Formula, Method, Remark, Result
gas-phase reaction Cd(OEt)2 → Cd(OH)(OEt) + C2H4, ωB97M-V//PBE0-D3(BJ), not checked against measurements, "ΔH^‡(298 K), single step 243.9 kJ/mol; Gibbs activation energy of the one-step reaction at 298 K and 1 bar 240 kJ/mol; Gibbs activation energy of the one-step reaction at 500 K and 1 bar 238 kJ/mol; Gibbs activation energy of the one-step reaction at 700 K and 1 bar 236 kJ/mol"
gas-phase dissociative ionization e⁻ + TiCpF → TiF + Cp⁺ + 2 e⁻, ωB97M-V//ωB97X-D3(BJ), "not checked against measurements; unsure, as CCSD(T) disagrees", thermodynamic threshold energy at 0 K 12.71 eV